FePt₂ (Cmcm) by DFT-r2SCAN -> 3d-projected electron count per Fe site in the occupied bands 6.4, iron 3d band centre (filled states only, Fermi level at zero) -3.70 eV, 5d-projected electron count per Pt site in the occupied bands 9.0, platinum 5d band centre (filled states only, Fermi level at zero) -3.57 eV